formula & space group & case & functional & remark & result \\
\hline
solid Ti2(iPr-amd)2Cl6 & - & molecular crystal, space group P21/c, 2 formula units per primitive cell & rev-vdW-DF2 & - & mean Ti-Cl bond length 2.386 angstrom; mean Ti-N bond length 2.043 angstrom; closest intermolecular Cl···H contact 2.57 angstrom; min. intermol. H-H dist. 2.23 angstrom; closest intermolecular C···H contact 2.84 angstrom \\
Si-Si bond-breaking attack of HF$_2$⁻(aq) on the Si(SiH$_3$)F$_2$-SiH$_3$ cluster model of silicon & - & 6 further explicit waters, etchant at 1 mol/L, associative path & LC-ωPBE-D3(BJ)/SMD//B3LYP-D4 & this method missed its lab check; the change with temperature is unreliable; rough, as its top isn't a saddle; B3LYP-D4 and ωB97M-V disagree, so the saddle may be misplaced & decadic logarithm of the Eyring–Polanyi rate per bond in s⁻¹ at 80 °C with etchant at 1 mol dm⁻³ 1.6 \\
TaC & Fm-3m & in shear on (111) along [11-2], other stresses relaxed & DFT (r2SCAN) & - & volumetric strain at a shear strain of 1.4% 0.0 %; volumetric strain at a shear strain of 3.5% 0.1 %; volumetric strain at a shear strain of 7% 0.4 %; volumetric strain at a shear strain of 10.5% 0.9 % \\
product complex of the gas-phase protolysis Hf(N(CH3)2)4 + (CH3)3CNH2 → Hf((CH3)3CNH)(N(CH3)2)3 + HN(CH3)2 & - & singlet & ωB97M-V//ωB97X-D3(BJ) & not checked against measurements & enthalpy relative to the separated reactants at 298 K -70.8 kJ/mol \\
TiAlN$_2$ & I4$_1$/amd & one Cl atom captured by the N monovacancy, Cl next to 3 Al and 3 Ti and 2 N, including the vacancy's formation, Cl taken from HCl with release of H2, removed N referred to the pure element & r2SCAN+rVV10 on rescaled r2SCAN geometries & not checked against measurements & E$_{sol}$ (no ZPE) 6.20 eV; solution energy including r2SCAN zero-point energy 6.22 eV \\
MgZn7Se8 & F-43m & interstitial B, an ordered alloy & DFT (r2SCAN) & - & Bader charge of the B atom in charge state +1 0.47 e; Bader charge of the B atom in charge state 0 0.23 e; Bader charge of the B atom in charge state -1 0.09 e \\
In-Ga-Zn oxide (amorphous, 3:2:1 metal atomic ratio) & - & O atom (bonded to 3 In and 1 Ga; 2.74 Å from the defect) at an O vacancy (charge 0; the missing O was bonded to 2 In and 1 Ga; nearest metals In at 1.7 Å, In at 1.9 Å, Ga at 2.6 Å, Ga at 3.1 Å and Ga at 3.4 Å) & DFT (r2SCAN) & not checked against measurements; a learned potential made the glass; with the core hole its sign may differ & initial-state O 1s binding energy relative to the average for oxygen in the defect-free film 0.23 eV; O 1s binding energy shift in the initial-state approximation, relative to the same atom without the defect 0.09 eV \\
w-AlN & - & Ge$_{\mathrm{Al}}$–Va$_{\mathrm{N}}$ center, net spin 1 μB at charge -1 and 0 μB at charge -2, in a metastable form at charge -2 & hybrid DFT (HSE06) & one charge is never the lowest (negative U); such barriers missed their lab check, and real ones can be far lower & height of the crossing point above the initial-state minimum in the configuration coordinate diagram, electron capture at q = -1 0.07 eV; Marcus barrier for electron capture in charge state -1 0.06 eV \\